First-principles data

The reaction Si-O + H2S → Si-SH + H-O of one molecule with one Si-O bond in Si27C18O45H54 supercell representing low-k OSG (SiCOH) with 2 terminal methyls per 3 Si (activated complex for one scissile bond of 1.63 Å, chosen for a low-energy TS, Si under attack linked to 3 O and 1 C, leaving-group O linked to 2 Si at 140° to that bond) was studied in r²SCAN+rVV10 (remark: the glass is a bond-switching model), where its Bader charge of the attacked Si equals 3.00 e, its Bader charge of the leaving O equals -1.51 e, its Bader charge of the molecule's S equals -0.60 e and its Bader charge of the transferred H equals 0.64 e.
The reaction Si-H + H2O → Si-OH + H2 of one molecule with one Si-H bond in hydrogenated amorphous silicon carbonitride (SiCN:H) with 39% H (modelled as Si36N22C28H54) (at one 1.48 Å bond picked for a low product, with the attacked Si bonded to 2 H, 1 N and 1 C, and the leaving H to 1 Si, with the molecule beside it, before it reacts) was studied in r²SCAN+rVV10 (remark: the glass is a bond-switching model), where its Bader charge of the attacked Si equals 2.80 e, its Bader charge of the leaving H equals -0.66 e, its Bader charge of the molecule's O equals -1.24 e and its Bader charge of the transferred H equals 0.62 e.